| Compound | Space group | Case | Theory | Remark | Result | observed |
|---|---|---|---|---|---|---|
| Zr4PtCu | I422 | - | DFT-PBEsol | - | formation energy -0.5 eV/atom | - |
| SrMg5P4 | P-3m1 | neutral missing phosphorus atom (7-fold site), cell size N_atoms = 40 | DFT-r2SCAN | - | mean outward shift of the defect site's first shell of neighbours -0.014 Å; largest shift of a host atom 0.264 Å | - |
| Ti3Co2Cu | P-3m1 | (10-10) surface plane, film thickness 10.9 Å | DFT-PBEsol | - | work function 3.9 eV | - |
| Cr3Fe3GeAs2 | P-62m | (10-10) surface plane, film thickness 20.4 Å | DFT-HSE06 | - | density of states within about 0.2 eV of the Fermi level 0.184 states/eV per atom; spin polarisation near the Fermi level 10.33 %; largest spin moment on one atom 3.490 μB | - |
| Ga2S2Te | I4_1md | substitutional calcium on the gallium site, doped with 6.25% calcium | DFT-r2SCAN | - | net spin moment of the cell 1 μB; largest spin moment on one atom 0.361 μB | - |
| Sr2Zr2Sb2OF2 | I4/mmm | - | DFT-HSE06 | - | calculated band gap 0.0 eV | - |
| GaS | Cm | - | rVV10 | - | shear modulus (Hill average) 20.93 GPa; Young's modulus (Hill average) 52.48 GPa; Poisson's ratio (Hill average) 0.254 | - |
| AgBSe2 | P-1 | sheet, 1 layer | r2SCAN+rVV10 | doubtful: it includes the strain energy of another functional's geometry | formation energy 0.0 eV/atom | - |
| ScBiSb2Se6 | Cm | sheet, 1 ML | DFT (LDA) | - | electron effective mass 0.19 m_e | - |
| Ca4SnTe5 | I4/mmm | - | DFT-HSE06 | - | refractive index at 193 nm 1.663; extinction coefficient at 193 nm 1.982 | - |
| SrPdSb | P-6m2 | - | DFT-r2SCAN | - | density of states within about 0.2 eV of the Fermi level 0.504 states/eV per atom; mean Fermi velocity 6.092 10⁵ m/s | - |
| Mg3CdHg4Se8 | C2 | - | PET-OMat-S (machine-learned potential) | doubtful: it relaxed to a cell whose proportions differ from the given one's by over 8% | volume 28 Å³/atom | - |
| MgSc2GeO6 | R3 | neutral O interstitial, 40-atom cell, from the pure elements | DFT-PBEsol | - | formation energy 1.7 eV | - |
| Y3Rh2AuZn3 | P31m | neutral missing rhodium atom, 27-atom host supercell, chemical potentials taken from the elemental phases | DFT-HSE06 | doubtful: it includes the strain energy of another functional's geometry | formation energy 2.0 eV | - |
| Zr2Nb2Pd | I4/mmm | neutral zirconium-on-palladium antisite, cell size N_atoms = 25 | optB88-vdW | - | density of states within about 0.4 eV of the Fermi level 1.081 states/eV per atom | - |
| Ta2CrFe3 | R-3m | neutral missing chromium atom, cell size N_atoms = 24 | PBEsol+DMFT | - | largest lasting moment of a d shell in the paramagnet 0.930 μB; largest instantaneous moment of a d shell 2.093 μB | - |
| AuAg4In | Cmmm | (100) surface plane, film thickness 8.2 Å | HSE12 | doubtful | density of states within about 0.2 eV of the Fermi level 0.249 states/eV per atom | - |
| TiTaNbIr | F-43m | neutral missing titanium atom, cell size N_atoms = 32 | DFT-r2SCAN | - | mean outward shift of the defect site's first shell of neighbours -0.069 Å; largest shift of a host atom 0.203 Å | - |
| Hf5TaFe4 | P4/mmm | - | DFT-PBEsol | - | lowest optical phonon at the zone centre (negative if imaginary) 41.92 cm⁻¹ | - |
| Ti2IrRh | Cmcm | (001) surface, 8.5 Å film | DFT-PBEsol | - | work function 4.5 eV | - |
| NbRhAu | I4mm | - | DFT-r2SCAN | - | formation energy -0.4 eV/atom | - |
| RbNaHg2Br6 | R-3 | - | DFT-PBEsol | without LO-TO splitting | highest zone-center phonon 158 cm-1 | - |
| Rb2KNaCu2As2 | Pm | - | DFT (LDA) | - | calculated band gap 0.8 eV | - |
| LaAgCuGe2 | I-4m2 | (100) surface plane, film thickness 8.5 Å | DFT (LDA) | doubtful: it includes the strain energy of another functional's geometry | surface energy 1.4 J/m2 | - |
| ZrTa7C4 | P3m1 | - | PET-MAD-S 1.6 (machine-learned potential) | - | transverse speed of sound in a polycrystal 2.929 km/s; elastic Debye temperature 402.1 K | - |
| Ru2NiCuAl4 | Cm | substitutional platinum on the nickel site, site fraction 1/4 | DFT-PBEsol | - | density of states within about 0.4 eV of the Fermi level 0.358 states/eV per atom | - |
| Ga2AlN2P | P63mc | - | DFT-r2SCAN | - | lattice constant a 3.365 Å; lattice constant c 16.72 Å | - |
| La3Ga4Cl | I4/mcm | substitutional aluminum on the gallium site, site fraction 1/16 | DFT-HSE06 | - | substitution energy 0.4 eV | - |
| Rb2K2RhO4 | C2/m | - | DFT-HSE06 | - | calculated widest gap near the Fermi level 2.500 eV; calculated gap between filled and empty levels 2.500 eV; largest spin moment on one atom 1.539 μB | - |
| PrNiGe2 | Cmcm | (001) surface, 4.2 Å film | optPBE-vdW | - | work function 4.1 eV | - |
| CaCO3 | P-1 | - | DFT-PBEsol | - | formation energy -2.3 eV/atom | CaCO3 (calcite, R-3c): formation enthalpy -1206.9 kJ/mol, or -2.5018 eV/atom (298 K) |
| Pt5Ni4 | C2/m | (001) surface plane, film thickness 7.6 Å | DFT-r2SCAN | - | density of states within about 0.2 eV of the Fermi level 1.017 states/eV per atom; spin polarisation near the Fermi level -43.88 %; largest spin moment on one atom 1.048 μB | - |